DFT results

LDA run on HfO2 + 6.25 at.% Gd (cation basis), orthorhombic Pbca, antipolar, with 1.56% of O sites empty to balance the dopant charge, on a (001) polar-phase template at +1% epitaxial strain, in its own energetically favored orientation, one Hf30Gd2O63 quasirandom configuration (remark: not checked against measurements) finished: energy relative to the polar Pca21 film = -15.1 meV per formula unit
rev-vdW-DF2 on r2SCAN+rVV10 geometries run on amorphous SrTiO3 network, reaction Ti-O + H2 → Ti-H + H-O of one molecule with one Ti-O bond, at one 1.84 Å bond picked for a low product, with the attacked Ti bonded to 5 O, and the leaving O to 1 Ti and 4 Sr at angles of 89°, 95°, 105° and 159° to the bond (remark: not checked against measurements; a learned potential made the glass; other bonds change too; the search is unsure in glasses with a metal) finished: energy of the molecule beside the bond before it reacts (relative to the free gas and the empty glass) = 0.38 eV
PBEsol (partly with r2SCAN force constants) + T-matrix and Boltzmann transport run on cubic AlSb, interstitial Fe (Fe_i), q = +1, S = 3/2, without phonon–carrier scattering, n_def = 1×10²⁰ cm⁻³ (remark: the same calculation in r2SCAN missed its lab check on dopants that give free carriers; the defect's scattering is probably a little low; leaves out scattering by the defect's spin or reorientation; sensitive to a small gap between the defect's levels) finished: lattice thermal conductivity at 300 K (with only the defect's force-constant change, as if it had no mass) = 26.1 W/(m K)
r2SCAN+rVV10 + transition-state theory with a kT/h prefactor run on an O vacancy near the interface of HfO2/SiO2 on Si(001) (model 2), 0.5 Å into the Si from interface 1, the upper (001) face of Si against SiO2, total charge 0, reaction: Si-Si + H2O → Si-OH + H-Si (remark: one path at one site in one model; not checked against measurements) finished: log10 of the zero-point-corrected forward rate per second (at 125 °C) = -3.9, log10 of the zero-point-corrected forward rate per second (at 400 °C) = 3.2, log10 of the zero-point-corrected reverse rate per second (at 125 °C) = -8.1, log10 of the zero-point-corrected reverse rate per second (at 400 °C) = 0.7
HSE06-D3(BJ)//r2SCAN+rVV10 run on amorphous Ta2O5 with 4.7×10¹⁴ OH/cm², reaction O-H* + O-Ti(OiPr)3* → (O)2Ti(OiPr)2* + iPrOH (later ligand exchange; following O-H* + Ti(OiPr)4 → O-Ti(OiPr)3* + iPrOH; the grafted Ti is bonded to two O and one OH of the surface), cell cross-section 1.27 nm² parallel to the surface (remark: r2SCAN+rVV10 missed its lab check on barriers; one patch of a glass that a learned potential made) finished: activation barrier (from the start of the path) = 0.23 eV, reverse barrier (from the adsorbed products) = 0.20 eV
optB88-vdW//rev-vdW-DF2 run on reaction Ta((CH3)3CN)(N(CH3)2)2(NH2)* + H* → Ta((CH3)3CN)(N(CH3)2)(NH2)* + HN(CH3)2* on N-terminated ε-TaN(10-11) (remark: the same calculation in rev-vdW-DF2 missed its lab check) finished: activation barrier from the separately adsorbed reactants = 2.01 eV
RPBE on rescaled PBEsol geometries run on Cu (Fm-3m), solute Pb on the (111) surface, unreconstructed stepped (557) surface with 12.4 Å wide terraces and close-packed A-type steps ({100}-type microfacets), one Pb every 7.6 Å along the step direction (remark: the same calculation in r2SCAN+rVV10 missed its lab check; sensitive to the k-mesh) finished: binding energy to the step (from its best terrace site to its best step site, positive if it gathers at steps) = 0.30 eV, change in the step energy per length (on moving the Pb from the terrace to the step) = -38 meV/Å, log10 of the ratio of its best step site's occupancy to its best terrace site's (dilute Boltzmann estimate at 25 °C) = 5.1, log10 of the ratio of its best step site's occupancy to its best terrace site's (dilute Boltzmann estimate at 200 °C) = 3.2, log10 of the ratio of its best step site's occupancy to its best terrace site's (dilute Boltzmann estimate at 400 °C) = 2.2
RPBE on rescaled r2SCAN geometries run on Al3Hf (I4/mmm), tetragonal D0_22-ordered, space group I4/mmm (No. 139) (remark: not checked against measurements) finished: bulk ballistic conductance per area at 300 K (along [100]) = 0.510 ×10¹⁵ S/m²
HSE06 ΔSCF on r2SCAN+rVV10 geometries run on clean α-Al2O3(0001) slab, Cl atom (in BCl2; bonded to B, and to Al of the surface) of the adsorbed product of the step BCl3 → BCl2* + Cl*, adsorption density 0.73 nm⁻² (remark: not checked against measurements; the product may have lower forms) finished: core-level Cl 2p3/2 binding-energy shift (relative to Cl bonded to B in gaseous BCl3) = 0.12 eV
harmonic transition-state theory on RPBE//rev-vdW-DF2 run on the reaction PtF6* → PtF5* + F* on Si-terminated PtSi(011) (axes b < a < c) precovered with 2.5 H per nm², 1.58 nm² cell (remark: any barrier to entering the layer is left out; may be too fast, as any rise to the separated fragments isn't counted; further bonds break past the saddle) finished: log10 of the reaction probability per collision from the gas (300 °C, if the layer doesn't block it) = 0.0
r2SCAN+rVV10//rev-vdW-DF2 run on the reaction Ir(Me-amd)(CO)2* + O* → Ir(CO)2* + CH3NC(CH3)(O)NCH3* on Ir(111) precovered with 7.4 O per nm², 1.61 nm² cell, Me-amd: N,N'-dimethylacetamidinate (remark: the same calculation in rev-vdW-DF2 missed its lab check on clean surfaces' barriers; the barrier may be too high, as the path starts above the reactants' lowest state; a lower path may have been missed; only an estimate, as no saddle converged) finished: activation barrier from the separately adsorbed reactants = 2.33 eV
HSE06 on r2SCAN geometries run on amorphous InZnO_x (In/Zn = 2/1), In atom (bonded to 5 O; to 6 O without the defect; 2.58 Å from the defect) at an O vacancy holding one H (charge +1; as H on metal; the missing O was bonded to 2 In and 2 Zn; nearest metals Zn at 2.2 Å, Zn at 2.3 Å, In at 2.3 Å, In at 2.6 Å and In at 3.0 Å) (remark: such values missed their lab check, which had only other elements; a learned potential made the glass; the sign means little, as η is near 1) finished: quadrupole coupling C_Q of ¹¹⁵In = 264 MHz